DFT results

1. transition state of the gas-phase oxidative addition Rh(EtCp) + H2S → RhH(EtCp)(SH), triplet channel, reaction step 2 of 2: ωB97X-D3(BJ) S-H distance (bond that the reaction breaks) 1.70 Å, S-H Mayer bond order (bond that the reaction breaks) 0.44, Rh-S distance (bond that the reaction forms) 2.29 Å, Rh-S Mayer bond order (bond that the reaction forms) 0.80, Rh-H distance (bond that the reaction forms) 1.62 Å, Rh-H Mayer bond order (bond that the reaction forms) 0.53
2. gas-phase oxidative-addition TS for Rh(CH2CHCH2)(CO)2 + H2S → RhH(CH2CHCH2)(SH)(CO)2, singlet PES: ωB97X-D3(BJ) S-H distance (breaking bond) 1.72 Å, S-H Mayer bond order (breaking bond) 0.40, Rh-S distance (forming bond) 2.43 Å, Rh-S Mayer bond order (forming bond) 0.67, Rh-H distance (forming bond) 1.62 Å, Rh-H Mayer bond order (forming bond) 0.54